polar o-HfO2 (Pca2_1) with a cation sublattice that is 12.5% Ta and 3.12% vacant, the vacancies compensating the Ta, zero stress, single Hf27Ta4O64 SQS, single domain, axis 1 ∥ long axis, axis 3 ∥ P (fluorite reference)
functional: DFT-PBEsol
remark: not checked against measurements
e33: -1.53 C/m2
e31: -1.93 C/m2
e32: -1.84 C/m2
e15: -0.19 C/m2
e24: 0.52 C/m2

the gas-phase dissociative ionization e⁻ + AlH2(iBu) → AlH(iBu) + H⁺ + 2 e⁻
functional: B2GP-PLYP-D3(BJ)//ωB97X-D3(BJ)
remark: not checked against measurements
reaction threshold energy from thermochemistry at 0 K: 17.08 eV

solution-phase equilibrium [CrO2(O2)(OH)]⁻ ⇄ [CrO3(O2)]²⁻ + H⁺ (solvent: water), ligand, in any protonation state: peroxide
functional: ωB97M-V/SMD//B3LYP-D4 with 12 explicit outer waters
remark: this method missed its lab check; the method's mean absolute error on like measurements is 1.6 log units
acid dissociation constant (pKa) at 25 °C: 11.3
ΔG° of reaction at 25 °C: 64.8 kJ/mol

O(ads) on Mo(110) predosed with Cl to 8.9 atoms per nm², periodic surface cell of 1.12 square nanometres
functional: rev-vdW-DF2
remark: the layer rearranges into a higher form than its reference, and a lower one may exist
adsorbate net charge from Bader charge analysis: -1.03 e
ΔΦ_ads: 0.05 eV
highest harmonic vibrational frequency of the adsorbate: 529 1/cm

reaction Ru(Me-amd)2* + O* → Ru(CH3NC(CH3)NCH2)(Me-amd)* + OH* on Ru(0001), Me-amd: N,N'-dimethylacetamidinate
functional: harmonic transition-state theory on RPBE//rev-vdW-DF2
200 °C forward rate constant per site at unit coverages, log10(k/s⁻¹): -2.7
300 °C forward rate constant per site at unit coverages, log10(k/s⁻¹): 0.0
400 °C forward rate constant per site at unit coverages, log10(k/s⁻¹): 2.0
log10 of the backward rate constant in site⁻¹ s⁻¹ at 300 °C and unit coverages: 2.7

amorphous MgSiO3 network, reaction Si-O + H2O → Si-OH + H-O of one molecule with one Si-O bond, site selected as typical, Si–O distance 1.62 Å, first shell of 4 O for the attacked Si and 2 Si for the leaving O, Si–O–Si = 122°
functional: r2SCAN+rVV10
remark: barely checked against measurements; a learned potential made the glass; other bonds change too; probably about 0.2 eV too low, to judge by coupled cluster on molecules; the search is unsure in glasses with a metal; the highest of 2 saddles; the attacked bond doesn't fully break
transition state energy ETS (referenced to the free gas and pristine glass): 0.78 eV

breakup of the free negative ion Co(CO)⁻ into CO and a singly charged cobalt anion
functional: ωB97M-V//ωB97X-D3(BJ)
remark: not checked against measurements; unsure, as CCSD(T) disagrees; spin-contaminated
dissociation energy at 0 K: 0.61 eV

two-atom system of uncharged Ru and Ba in free space, head-on impact, CM-frame energies, lowest electronic state obtained
functional: scalar-relativistic LDA
remark: not checked against measurements
r_min(E = 1000 eV): 0.715 angstrom
r_min(E = 3000 eV): 0.518 angstrom

Mg-doped polar orthorhombic HfO2 (Pca2₁) with Mg on 3.12% of cation sites and charge-compensating vacancies on 1.56% of O sites, (001) layer strained biaxially by +1%, random alloy modelled by a single Hf31MgO63 SQS, no domain walls, long axis as 1 and polarization direction as 3, fluorite taken as the nonpolar reference
functional: DFT (r2SCAN)
remark: not checked against measurements
elastic constant C11: 307 GPa
elastic constant C22: 387 GPa
elastic constant C33: 385 GPa
elastic constant C23: 118 GPa
elastic constant C13: 85 GPa
elastic constant C12: 104 GPa

amorphous Al2O3 with 7.2 OH per nm², reaction [C4H10O3P]* + Mo(cht)(CO)3 → [C4H10O3P]Mo(cht)(CO)2* + CO (Mo(cht)(CO)3 = tricarbonyl(cycloheptatriene)molybdenum) at a full inhibitor layer of butylphosphonic acid (bound by BuPO3H2 + OH* → PC4H10O3* + H2O; 5.4 per nm²), less one molecule per cell,, 1.11 nm² cell
functional: optB88-vdW//r2SCAN+rVV10
remark: not checked against measurements; one patch of a glass that a learned potential made; the reference layer relaxed to a lower form; the slab has a lower form
ΔE_rxn (separated reactants → adsorbed products): 1.15 eV

gaseous Mo(EtCp)(CO)2, name: dicarbonyl(ethylcyclopentadienyl)molybdenum
functional: r2SCAN-D4//ωB97X-D3(BJ)
remark: not checked against measurements
electron affinity (vertical): 1.37 eV
adiabatic electron affinity: 1.63 eV
negative-ion vertical detachment energy: 1.89 eV

reaction IrH(PF3)4(g) + 5/2 (CH3)2NNH2(g) → Ir(s) + 2 HN(CH3)2(g) + 4 PF3(g) + HCN(g) + 2 NH3(g)
functional: rev-vdW-DF2
remark: this method missed its lab check, putting depositions too far uphill
reaction energy without zero-point or thermal corrections: 0.51 eV
reaction free energy at 200 °C with each gas at 1 bar: -4.06 eV
reaction free energy at 300 °C with each gas at 1 bar: -4.93 eV
reaction free energy at 400 °C with each gas at 1 bar: -5.80 eV

La2Ir3Ge5 (Ibam), r2SCAN structure, axes c < a < b
functional: r2SCAN with spin–orbit coupling + Boltzmann transport with a constant mean free path
remark: the same calculation in r2SCAN missed its lab check
apparent carrier concentration from the magnitude of the mean Hall coefficient at 295 K: 1.31 ×10²² cm⁻³
carrier Hall mobility normalised to a mean free path of 1 nm at 295 K: 1.14 cm²/Vs

low-density a-InGaZnO4 model with ρ = 5.24 g·cm⁻³, O atom (bonded to 2 In and 2 Zn; 3.08 Å from the defect) at interstitial H (charge -1; as H on metal; nearest metals In at 1.8 Å, In at 2.9 Å, Zn at 3.3 Å, In at 3.4 Å and Zn at 3.5 Å)
functional: DFT (r2SCAN)
remark: not checked against measurements; a learned potential made the glass; usually not the lowest form at this charge; without the cell's charged background, about 0.2 eV higher per unit of positive charge; with the core hole its sign may differ
initial-state chemical shift of the O 1s binding energy from its mean in the defect-free film: 0.06 eV
initial-state contribution to the O 1s binding energy shift, referenced to the same atom with no defect present: -0.31 eV

first intermediate in the aqueous cleavage of the Si-Si bond of Si(SiH3)F2-SiH3 (a cluster model of silicon) by F⁻, 3 further explicit waters, etchant at 1 mol/L, associative path; at this point: adduct
functional: B3LYP-D4/C-PCM
Si–Si_LG distance (LG: leaving group): 2.356 angstrom

the second intermediate in the aqueous cleavage of the Ga-Sb bond of Ga(OH)2(H2O)-SbH2 (a cluster model of GaSb) by HF, 3 further explicit waters, etchant at 1 mol/L, a path on which the metal first binds the new group; at this point: with the bond broken and a new group other than water on the metal
functional: B3LYP-D4/C-PCM
Ga-Sb bond distance (bond to the leaving group): 4.223 angstrom
d(Ga–F) of the new bond: 1.800 angstrom
angle of the new bond relative to the bond to the leaving group: 88 °